Calculated properties

At the G₀W₀@HSE06 level, Mn3O4 (I41/amd) (start: HSE06) shows a band gap by G0W0 from HSE06 of 3.37 eV, a least direct gap within one spin by G0W0 from HSE06 of 3.39 eV, a splitting of the conduction edge between the spins by G0W0 from HSE06 of 0.00 eV and a splitting of the valence edge between the spins by G0W0 from HSE06 of 0.00 eV.
At the G₀W₀@HSE06 level, KNiCrF6 (F-43m) (start: HSE06) shows a band gap by G0W0 from HSE06 of 7.53 eV, a least direct gap within one spin by G0W0 from HSE06 of 7.54 eV, a splitting of the conduction edge between the spins by G0W0 from HSE06 of 0.87 eV and a splitting of the valence edge between the spins by G0W0 from HSE06 of 0.17 eV.